Calculated properties

At the GGA-PBEsol level, CaAuIn3 (#107) shows a formation enthalpy of -0.42 eV per atom.